DFT results

Crystal, Space group, Functional, Theoretical specific capacity for lithium insertion [mAh/g], Average Li intercalation voltage [V]
monoclinic CaFeF5, "C2/c, #15", r2SCAN+U, 135, 2.89